Calculated properties

HSE run on monoclinic CsAgTe3 [#15] finished: theoretical bandgap energy = 0.84 eV
r2SCAN+rVV10 run on rhombohedral CaY [#166] finished: volume per atom = 37.0 Å^3/atom
r2SCAN+U run on triclinic Co3Fe4(PO4)6 [#2] finished: G-modulus = 60 GPa, Young's modulus = 154 GPa
LDA run on orthorhombic La4Ni3Ir [#25] finished: magnetization M = 0.00 μB per atom
rev-vdW-DF2 run on vulcanite CuTe [Pmmn] finished: weighted surface energy of the Wulff shape = 0.33 J m⁻², fractional area of the dominant set of symmetry-equivalent faces on the Wulff polyhedron = 49 %, flatness of the minimum-surface-energy crystal shape = 2.19, elongation of the Wulff shape = 1.67, ECS sphericity = 0.77, formation energy of a 5 nm nanoparticle = 0.030 eV/atom
r2SCAN+rVV10 run on MoRuP [Pnma] finished: largest site-resolved magnetic moment = 0.48 μ_B, saturation magnetization = 0.00 T, unsigned degree of spin polarisation at EF = 0.00 %, ferromagnetic stabilization energy relative to the lowest competing magnetic order = -8 meV per magnetic atom
HSE run on NaCl-type BaO finished: theoretical Eg (direct) = 3.27 eV, theoretical band gap with SOC = 3.23 eV; vs measured: smallest direct gap 3.98 eV (NaCl type, single crystal, 2 K, direct gap at X point), band gap 4.2 eV (single crystal)
HSE06 with spin-orbit coupling where it matters, over all directions run on tetragonal TiSnO4 [#109] finished: electron band mass = 1.02 m_e